Computed values

HSE06 gives LaYTe2O2 (Aea2) (remark: doubtful: it includes the strain energy of another functional's geometry) an energy of mixing from LaTeO and YTeO in the Cmce structure of 12.99 meV/atom.